Simulation summary

- ordered NaIn<sub>0.5</sub>Ga<sub>0.5</sub>Se<sub>2</sub> [I-4]: WC directionally averaged hole effective mass (harmonic mean) 0.471 m0
- As<sub>2</sub>Te<sub>2</sub>Se [P2<sub>1</sub>/m]: DFT (LDA) (remark: doubtful) density of states within about 0.2 eV of the Fermi energy 0.314 states/eV per atom
- ordered Cs<sub>0.5</sub>Na<sub>0.5</sub>LiTe [P4mm]: DFT (r2SCAN) directionally averaged hole effective mass (harmonic mean) 0.793 m0
- ordered Hf<sub>0.25</sub>Zr<sub>0.5</sub>Ti<sub>0.25</sub>O<sub>2</sub> [P-42m], (100) biaxial strain, ε = +0.5%: DFT (r2SCAN) cell parameter along the c axis 5.088 Å, ρ 6.806 g/cm³, average nearest-neighbor distance 1.998 Å, shortest Zr–neighbor distance in the first coordination shell 2.095 Å, d<sub>max</sub> from Zr to its first coordination shell 2.353 Å, strain perpendicular to the (100) plane -0.365 %
- AgInC<sub>4</sub>N<sub>4</sub> [P-43m]: vdW-DF3-opt2 Hill shear modulus 0.71 GPa, Young's modulus (Voigt–Reuss–Hill average) 2.11 GPa, elastic modulus C<sub>11</sub> 31.03 GPa, elastic modulus C<sub>12</sub> 30.23 GPa, elastic modulus C<sub>44</sub> 1.04 GPa
- Cs<sub>2</sub>CdSnBr<sub>6</sub> [Fm-3m], cell parameters taken from Cs<sub>2</sub>CdSnCl<sub>6</sub>: BEEF-vdW calculated lowest direct bandgap 1.987 eV
- Sr<sub>4</sub>MgAsP<sub>7</sub> [Cm]: PET-OMAD-S (machine-learned potential) atomic volume 24.2 Å³/atom
- TaNbMoRh [F-43m]: DFT (PBEsol) bulk modulus 244 GPa